Within AMSET (on r²SCAN's bands), GaAs is found to have a μ$_n$ in the cell of 6721.0 cm2/V·s and a hole mobility (μ$_h$) of the cell's absorber of 360.7 cm2/V·s. TiGeO3 (R-3) was studied in AMSET (on r²SCAN's bands), where its μ$_n$ in the cell equals 19.6 cm2/V·s and its hole mobility (μ$_h$) of the cell's absorber equals 108.4 cm2/V·s. Ti$_3$SnO$_8$ (P2, no. 3) was studied in AMSET (on r²SCAN+U's bands), where its μ$_n$ in the cell equals 29.8 cm2/V·s and its hole mobility (μ$_h$) of the cell's absorber equals 10.6 cm2/V·s. Within AMSET (on r²SCAN's bands), ErZnAsO (P4/nmm, no. 129) is found to have a μ$_n$ in the cell of 11.8 cm2/V·s and a hole mobility (μ$_h$) of the cell's absorber of 36.6 cm2/V·s. CdSnP$_2$ chalcopyrite (light: sun, lifetime: 1, gap: G0W0, bands: semilocal) was studied in AMSET (on r²SCAN's bands), where its μ$_n$ in the cell equals 3276.7 cm2/V·s and its hole mobility (μ$_h$) of the cell's absorber equals 229.3 cm2/V·s. ordered In$_{0.75}$Al$_{0.25}$P (P$\bar{4}$3m, no. 215) was studied in AMSET (on r²SCAN's bands), where its μ$_n$ in the cell equals 1136.9 cm2/V·s and its hole mobility (μ$_h$) of the cell's absorber equals 75.9 cm2/V·s. Within a device simulation on DFT inputs, KSi$_3$As$_3$ (Pbam, no. 55) (light: 520, lifetime: 1, gap: HSE06, bands: semilocal, electron mobility: 5100, hole mobility: 4300) (remark: with an input set by hand) is found to have a μ$_n$ in the cell of 5100.0 cm2/V·s and a hole mobility (μ$_h$) of the cell's absorber of 4300.0 cm2/V·s. Within AMSET (on r²SCAN's bands), CuAlGeSe$_4$ (I$\bar{4}$, no. 82) is found to have a μ$_n$ in the cell of 117.7 cm2/V·s and a hole mobility (μ$_h$) of the cell's absorber of 50.6 cm2/V·s. Within AMSET (on r²SCAN's bands), AgZn$_2$GaS$_4$ (I$\bar{4}$2m, no. 121) is found to have a μ$_n$ in the cell of 315.2 cm2/V·s and a hole mobility (μ$_h$) of the cell's absorber of 19.8 cm2/V·s. Within AMSET (on r²SCAN's bands), MgHgSn2P4 (I-4) is found to have a μ$_n$ in the cell of 1348.3 cm2/V·s and a hole mobility (μ$_h$) of the cell's absorber of 74.3 cm2/V·s. Mg$_2$ZnP$_2$ (Ibca, no. 73) (light: 638, lifetime: 1, gap: HSE06, bands: semilocal) was studied in AMSET (on r²SCAN's bands), where its μ$_n$ in the cell equals 131.0 cm2/V·s and its hole mobility (μ$_h$) of the cell's absorber equals 36.4 cm2/V·s. Within AMSET (on r²SCAN's bands), Bi$_3$SbS$_6$ (P2$_1$/m, no. 11) is found to have a μ$_n$ in the cell of 36.5 cm2/V·s and a hole mobility (μ$_h$) of the cell's absorber of 5.9 cm2/V·s. PbTiO$_3$ (R$\bar{3}$, no. 148) was studied in AMSET (on r²SCAN's bands), where its μ$_n$ in the cell equals 27.1 cm2/V·s and its hole mobility (μ$_h$) of the cell's absorber equals 87.9 cm2/V·s. Within AMSET (on r²SCAN's bands), half-Heusler ScRhTe is found to have a μ$_n$ in the cell of 178.3 cm2/V·s and a hole mobility (μ$_h$) of the cell's absorber of 300.5 cm2/V·s. Bi$_2$HgO$_5$ (Pbca, no. 61) was studied in AMSET (on r²SCAN's bands), where its μ$_n$ in the cell equals 45.4 cm2/V·s and its hole mobility (μ$_h$) of the cell's absorber equals 1.5 cm2/V·s. Within AMSET (on r²SCAN's bands), NbS$_3$-I (P$\bar{1}$, no. 2) is found to have a μ$_n$ in the cell of 283.5 cm2/V·s and a hole mobility (μ$_h$) of the cell's absorber of 41.4 cm2/V·s. Within AMSET (on r²SCAN's bands), InGaO$_3$ II is found to have a μ$_n$ in the cell of 344.6 cm2/V·s and a hole mobility (μ$_h$) of the cell's absorber of 8.2 cm2/V·s. Within AMSET (on r²SCAN's bands), BiGeTe3 (R-3) (light: 638, lifetime: 1, gap: HSE06, bands: semilocal) is found to have a μ$_n$ in the cell of 1407.1 cm2/V·s and a hole mobility (μ$_h$) of the cell's absorber of 175.8 cm2/V·s. ZnSiAsP (I212121) was studied in AMSET (on r²SCAN's bands), where its μ$_n$ in the cell equals 499.7 cm2/V·s and its hole mobility (μ$_h$) of the cell's absorber equals 392.3 cm2/V·s. NdZnAsO (P4/nmm, no. 129) was studied in AMSET (on r²SCAN's bands), where its μ$_n$ in the cell equals 120.6 cm2/V·s and its hole mobility (μ$_h$) of the cell's absorber equals 36.9 cm2/V·s. SmHO (F$\bar{4}$3m, no. 216) was studied in AMSET (on r²SCAN's bands), where its μ$_n$ in the cell equals 83.3 cm2/V·s and its hole mobility (μ$_h$) of the cell's absorber equals 20.2 cm2/V·s. CuAl$_2$AsSe$_2$ (I$\bar{4}$m2, no. 119) was studied in AMSET (on r²SCAN's bands), where its μ$_n$ in the cell equals 475.2 cm2/V·s and its hole mobility (μ$_h$) of the cell's absorber equals 58.7 cm2/V·s. Within AMSET (on r²SCAN's bands), Ba$_3$In$_2$O$_6$ (I4/mmm, no. 139) is found to have a μ$_n$ in the cell of 37.0 cm2/V·s and a hole mobility (μ$_h$) of the cell's absorber of 9.0 cm2/V·s. ordered Mg$_{0.5}$Cd$_{0.5}$Te$_{0.75}$Se$_{0.25}$ (C2, no. 5) was studied in AMSET (on r²SCAN's bands), where its μ$_n$ in the cell equals 228.2 cm2/V·s and its hole mobility (μ$_h$) of the cell's absorber equals 29.2 cm2/V·s. Within AMSET (on r²SCAN's bands), Bi$_2$CdO$_5$ (Pbca, no. 61) (light: 638, lifetime: 1, gap: G0W0, bands: semilocal) is found to have a μ$_n$ in the cell of 53.4 cm2/V·s and a hole mobility (μ$_h$) of the cell's absorber of 2.1 cm2/V·s. RhSbAs (P2$_1$/c, no. 14) was studied in AMSET (on r²SCAN's bands), where its μ$_n$ in the cell equals 467.1 cm2/V·s and its hole mobility (μ$_h$) of the cell's absorber equals 328.9 cm2/V·s. ScInS$_3$ (Cmc2$_1$, no. 36) was studied in AMSET (on r²SCAN's bands), where its μ$_n$ in the cell equals 17.1 cm2/V·s and its hole mobility (μ$_h$) of the cell's absorber equals 34.6 cm2/V·s. Within AMSET (on r²SCAN+U's bands), Cd2OS (Pna21) (light: lamp, lifetime: 1, gap: HSE06, bands: semilocal, shift: 0.43) (remark: with an input set by hand) is found to have a μ$_n$ in the cell of 366.6 cm2/V·s and a hole mobility (μ$_h$) of the cell's absorber of 6.6 cm2/V·s. Within AMSET (on r²SCAN's bands), AsS5Br (P1) is found to have a μ$_n$ in the cell of 10.9 cm2/V·s and a hole mobility (μ$_h$) of the cell's absorber of 10.4 cm2/V·s. Within AMSET (on r²SCAN's bands), Sr2ZnS3 (Pnma) is found to have a μ$_n$ in the cell of 34.1 cm2/V·s and a hole mobility (μ$_h$) of the cell's absorber of 6.6 cm2/V·s. pyrite-type ZnSe$_2$ was studied in AMSET (on r²SCAN's bands), where its μ$_n$ in the cell equals 49.9 cm2/V·s and its hole mobility (μ$_h$) of the cell's absorber equals 53.4 cm2/V·s. As$_2$TeSe$_2$ (P2$_1$/c, no. 14) (light: 638, lifetime: 1, gap: HSE06, bands: semilocal) was studied in AMSET (on r²SCAN's bands), where its μ$_n$ in the cell equals 45.0 cm2/V·s and its hole mobility (μ$_h$) of the cell's absorber equals 70.5 cm2/V·s.